DFT results

rhombohedral Bi2Te3 in R-3m | the RPA on parting layers (on PBEsol's orbitals, with r2SCAN+rVV10's spacing and relaxation) | E_exf (RPA) 19.8 meV/Å^2
Ac2SnI2 in R-3m | the RPA on parting layers (on PBEsol's orbitals, with r2SCAN+rVV10's spacing and relaxation) | E_exf (RPA) 8.3 meV/Å^2